monoclinic TiNbMoSi6 in P2 | DFT (LDA) | computed band gap Eg: 0.00 eV